Computed values

According to MEAM (force field), trigonal Fe5Mn (P-3m1) (+1.5% (0001) biaxial strain) has a strain-induced change in total energy of 5.458 meV/atom and an average in-plane stress (σ_xx + σ_yy)/2 (tensile > 0) of 4.813 GPa.
According to PBEsol, Hg2STe (P3m1) (+2% uniaxial strain along [0001]) has a strain-induced change in total energy of 2.116 meV/atom and a uniaxial stress (tension positive) of 1.216 GPa.
According to PBEsol, rhombohedral As3Ga2In2Sb (R3m) (uniaxial strain ∥ [0001]: +1.5%, transverse dimensions constant) has a strain-induced change in total energy of 1.765 meV/atom and a uniaxial stress (tension positive) of 1.638 GPa.
At the PBEsol level, orthorhombic MoSi6W2 (C222) (ε_biax = +1% in the (010) plane, all other strains zero) shows a strain-induced change in total energy of 4.626 meV/atom and an average in-plane stress (σ_xx + σ_yy)/2 (tensile > 0) of 5.567 GPa.
According to PBEsol, monoclinic Ge2Sb2Se2Te3 (Cm) (+0.75% (100) biaxial strain) has a strain-induced change in total energy of 0.949 meV/atom and an average in-plane stress (σ_xx + σ_yy)/2 (tensile > 0) of 0.814 GPa.
At the CHGNet 0.3.0 (machine-learned potential) level, Cu2NiTi3S8 (R-3m) (+1.6% biaxial strain in the (0001) plane) shows a strain-induced change in total energy of 2.579 meV/atom and an average in-plane stress (σ_xx + σ_yy)/2 (tensile > 0) of 1.496 GPa.
According to PBE, cubic caesium lead fluoride (Pm-3m) (uniaxial strain ∥ [111]: +1%, transverse dimensions constant) has a strain-induced change in total energy of 0.145 meV/atom and a uniaxial stress (tension positive) of 0.558 GPa.
According to PBE, HfZrO4 (I41/a) (-0.5% uniaxial strain along [001]) has a strain-induced change in total energy of 0.295 meV/atom and a uniaxial stress (tension positive) of -1.297 GPa.
According to PBEsol, Si6CGe5 (P3m1) (+3% biaxial strain in the (0001) plane, other dimensions held) (remark: doubtful) has a strain-induced change in total energy of 21.37 meV/atom.
According to PBEsol, orthorhombic HfO8Zr3 (Amm2) (uniaxially strained by +1% along [100]) has a strain-induced change in total energy of 0.784 meV/atom and a uniaxial stress (tension positive) of 2.397 GPa.
According to SevenNet-l3i5 (machine-learned potential), monoclinic N8TeWZn6 (Pm) (uniaxial strain ∥ [001]: +2.4%, transverse dimensions constant) has a strain-induced change in total energy of 4.571 meV/atom and a uniaxial stress (tension positive) of 4.685 GPa.
According to SevenNet-0 (machine-learned potential), tetragonal Cu9NiPt2 (P4/mmm) (-1% (110) biaxial strain) has a strain-induced change in total energy of 1.850 meV/atom and an average in-plane stress (σ_xx + σ_yy)/2 (tensile > 0) of -2.390 GPa.
According to PET-OMat-S (machine-learned potential), CrTiNbN3 (P3m1) (-3% biaxial strain in the (0001) plane) has a strain-induced change in total energy of 21.78 meV/atom and an average in-plane stress (σ_xx + σ_yy)/2 (tensile > 0) of -11.87 GPa.
According to PBEsol, orthorhombic In7NP6 (Imm2) (shear strain of +1.2% between the [010] and [001] directions) has a strain-induced change in total energy of 0.474 meV/atom and a shear stress of 0.534 GPa.
According to Stillinger-Weber (force field), an ultrathin sheet of tungsten(IV) telluride (uniaxial ε = +1.5% along the shortest lattice translation) has a strain-induced change in total energy of 2.123 meV/atom and a uniaxial stress (tension positive) of 1.221 N/m.
According to LDA, B1 sodium hydride (-1% (001) biaxial strain) has a strain-induced change in total energy of 0.560 meV/atom and an average in-plane stress (σ_xx + σ_yy)/2 (tensile > 0) of -0.652 GPa.
According to PBE, an ultrathin sheet of MoS4W (+1% equibiaxial in-plane strain) has a strain-induced change in total energy of 2.741 meV/atom and an average in-plane stress (tensile positive) of 1.630 N/m.
At the PBE+D3 level, P-aurous bromide (-2.4% (001) biaxial strain) shows a strain-induced change in total energy of 4.399 meV/atom and an average in-plane stress (σ_xx + σ_yy)/2 (tensile > 0) of -1.271 GPa.
According to PBE, orthorhombic AlAsGaN (Pmm2) (uniaxial strain ∥ [100]: +1.5%, transverse dimensions constant) has a strain-induced change in total energy of 1.784 meV/atom and a uniaxial stress (tension positive) of 2.425 GPa.
At the WC level, chalcopyrite cadmium silicon diarsenide (I-42d) (+1.5% (001) biaxial strain) shows a strain-induced change in total energy of 2.665 meV/atom and an average in-plane stress (σ_xx + σ_yy)/2 (tensile > 0) of 1.184 GPa.
At the PET-OMat-S (machine-learned potential) level, NaLiMn4S8 (F-43m) (-1% biaxial strain in the (110) plane) shows a strain-induced change in total energy of 0.578 meV/atom and an average in-plane stress (σ_xx + σ_yy)/2 (tensile > 0) of -0.466 GPa.
According to PBEsol, orthorhombic LaNbO6Sr2 (Pmm2) (+1.5% (001) biaxial strain) has a strain-induced change in total energy of 2.413 meV/atom and an average in-plane stress (σ_xx + σ_yy)/2 (tensile > 0) of 1.463 GPa.
According to Stillinger-Weber (force field), trigonal zinc(II) sulfide (P3m1) (uniaxially strained by +1.6% along [1-100]) has a strain-induced change in total energy of 0.921 meV/atom and a uniaxial stress (tension positive) of 0.940 GPa.
According to EAM (force field), hexagonal Ni6TaW (P-6m2) (ε_biax = -2.4% in the (0001) plane, all other strains zero) has a strain-induced change in total energy of 24.95 meV/atom and an average in-plane stress (σ_xx + σ_yy)/2 (tensile > 0) of -15.08 GPa.